Simulation summary

| Crystal | Symmetry | Case | Functional | Remark | Surface energy [J/m^2] | expt. |
|---|---|---|---|---|---|---|
| rutile titania(001) slab | - | slab thickness = 7.4 Å | revTPSS | doubtful: it includes the strain energy of another functional's geometry | 1.78 | TiO2 (rutile, P42/mnm): mean surface energy = 2.2 J/m² (anhydrous surface) |
| ZrTi2N3 | Immm | (010) surface, 8.8 Å film | rev-vdW-DF2 | doubtful: it includes the strain energy of another functional's geometry | 1.70 | - |
| AlMnNiPd(110) slab | P4mm, No. 99 | slab thickness = 8.3 Å | PET-OMat-S (machine-learned potential) | - | 1.43 | - |
| TiNbCN | R3m | (11-20) surface, 9.3 Å film | MACE-MPA-0 (machine-learned potential) | - | 2.47 | - |
| calcium metavanadate(110) slab | C2/m, No. 12 | slab thickness = 3.4 Å | GGA-PBE | doubtful: it includes the strain energy of another functional's geometry | 0.37 | - |
| C<sub>2</sub>LiMo(11-20) slab | R-3m, No. 166 | slab thickness = 9.2 Å | r²SCAN | - | 1.04 | - |
| AlBN<sub>2</sub>(11-20) slab | P3m1, No. 156 | slab thickness = 4.3 Å | GGA-PBE | - | 1.44 | - |
| MgO<sub>2</sub>Zn(11-20) slab | R-3m, No. 166 | slab thickness = 7.6 Å | LDA | doubtful: it includes the strain energy of another functional's geometry | 2.16 | - |
| CoNiPd(11-20) slab | P3m1, No. 156 | slab thickness = 5.3 Å | EAM (force field) | - | 1.88 | - |
| Si2N2O | Cmc21 | (010) surface, 5.5 Å film | r²SCAN | - | 2.26 | - |
| L11 CuNi(11-20) slab | - | slab thickness = 7.5 Å | GGA-PBE | - | 1.95 | - |
| O<sub>3</sub>ScY(100) slab | C2/m, No. 12 | slab thickness = 17.5 Å | GGA-PBEsol | - | 0.91 | - |